Q: What does HSE06 on r²SCAN+rVV10 geometries give for wurtzite GaN with Mg on 16.7% of the cation sites and Ge on 16.7% of the cation sites (stress-free, one quasi-random Ga32Mg8Ge8N48 cell, lowest unconstrained path found for polarization reversal in 48 formula units)?
A: The calculated band gap (at the transition state) is 2.5 eV.